BaO$_6$ (space group C2/c, no. 15) by r²SCAN (remark: has imaginary modes; without LO-TO splitting) => highest phonon wavenumber at q = 0 (without LO–TO splitting) 1409 cm-1
P$_2$S$_8$Zn$_3$ (space group P-4n2, no. 118) by r²SCAN => high-frequency dielectric constant 5.21, ionic dielectric constant ε$_{ion}$ 3.21, refractive index (RI) 2.28, birefringence magnitude 0.039, electronic zero-frequency reflectivity R(0) 0.153, electronic polarizability 38.9 Å³ per formula unit